{"compound": "otherwise clean Si0.5Ge0.5(001)-(2×1) coherently strained to Si (−2.0% strain)", "system": "reaction SiCl3* → SiCl2* + Cl* (decomposition of an adsorbed fragment; the group's Cl moves to a surface Si atom that is two bonds from its site, and its Si atom bonds to a surface Ge atom that is two bonds from its site) at the two atoms of one dimer (Si-SiCl3 and Si-Cl), 2.36 nm² cell", "method": "transition-state theory on RPBE//r2SCAN+rVV10", "remark": "r2SCAN+rVV10 missed its lab check on barriers; a state with two lone dangling bonds may have a lower, spin-polarized form; one random arrangement of the alloy; the reference surface relaxed to a lower form", "log10 of the rate constant of crossing the barrier in s⁻¹ (400 °C)": 7.9, "log10 of the rate constant of crossing the barrier in s⁻¹ (600 °C)": 9.1, "log10 of the rate constant of crossing the barrier in s⁻¹ (800 °C)": 9.9, "log10 of the rate constant of crossing the barrier in s⁻¹ (1000 °C)": 10.4}
{"compound": "clean AlN(10-10)", "system": "reaction In(CH3)3(g) → In(CH3)2* + CH3* (dissociative adsorption; In(CH3)2 goes to the N atom and CH3 to the Al atom) at two top atoms that surface each other across a trough (bare Al and bare N), 1.23 nm² cell", "method": "r2SCAN+rVV10", "remark": "not checked against measurements", "adsorption energy before reaction (negative if bound) [eV]": -2.35, "reaction energy (from the separated reactants to the product) [eV]": -2.55}